| Formula | Space group | Case | Theory | Remark | Isotropic ²⁹Si hyperfine coupling a [MHz] | Axial ²⁹Si hyperfine coupling b (A∥ = a + 2b) [MHz] |
|---|---|---|---|---|---|---|
| 4H-SiC | - | substitutional Be impurity at the C site, 4H polytype, charge +3, spin 1/2, on the quasi-cubic site of C, about C1 symmetry, nucleus: Si with 3 C at 1.85 to 1.88 Å, with the most spin | hybrid DFT (HSE06) | the isotropic part lacks core polarization | -148 | -27.6 |
| diamond cubic Si | Fd-3m, cubic | defect pair of Pt at a substitutional site and Bi at a substitutional site, charge 0, spin 1/2, about Cs symmetry, nucleus: Si with 4 Si at 2.34 to 2.36 Å, 3.61 Å from the atom with the most spin, mean of 2 alike | hybrid DFT (HSE06) | the ground state is unsure; the isotropic part lacks core polarization | -15.7 | -2.50 |